Calculated properties

tetragonal indium monofluoride (InF) [No. 129] | r²SCAN+rVV10 | mean In Bader volume: 23.6 Å³ | mean F Bader volume: 13.3 Å³
tetragonal Bi₂O₂ICl [No. 99] | r²SCAN+rVV10 | enthalpy of formation: -1.29 eV atom⁻¹
CsHo3Te5 [Pnma] | HSE06 (remark: 4f levels left out) | computed Eg^dir: 1.36 eV | computed fundamental gap including spin–orbit effects: 1.10 eV | computed direct band gap with SOC: 1.10 eV
Hf2RhIn [P4/mmm] | r2SCAN | indium 5p occupation number per atom: 2.4 | indium 5p band centre (filled states only, Fermi level at zero): -3.04 eV
Ac2TlIn [Fm-3m] | r2SCAN | real part ε1 of the complex permittivity for 633 nm light: -13 | imaginary part of the dielectric function at 633 nm: 21
Cs2Cu3PdF12 [R-3m] | r2SCAN | energy above the convex hull: 0.0 meV atom⁻¹ | energy of cohesion: 3.64 eV atom⁻¹ | density: 4.62 g/cc
rhombohedral BaAg₂Au [No. 166] | r2SCAN | ρλ product along the least favorable axis: 34.6 ×10⁻¹⁶ Ω m²
orthorhombic KBa₂F₆ [No. 71] | HSE06 | computed energy gap for one spin direction: 8.90 eV
FeNi6Pd [P4/mmm] | r2SCAN | V/N: 11.3 Å³/atom
Cu2Zn [Cmmm] | r2SCAN | Drude plasma frequency: 8.88 eV | r.m.s. Fermi speed: 11.8 ×10⁵ m/s | ρ0 × λ: 7.54 ×10⁻¹⁶ Ω m² | ħω_p,min: 8.41 eV | maximum plasma frequency: 9.22 eV | product of bulk resistivity and mean free path (ρ0λ) along the optimal axis: 6.95 ×10⁻¹⁶ Ω m²
trigonal Hf₂N₂S [No. 164] | r2SCAN | ab-plane effective electron mass: 0.37 m_e | electron effective mass me* along the c direction: 0.78 m_e
triclinic CsCuIBr₆ [No. 1] | r²SCAN+rVV10 shifted to the HSE06 gap | n∞: 2.23 | electronic dielectric constant: 4.95 | optical constant n at 589 nm: 2.66 | birefringence Δn at long wavelengths: 0.759 | birefringence (λ = 589 nm): 1.109 | photon energy at which the direct absorption coefficient reaches 1 μm⁻¹: 2.07 eV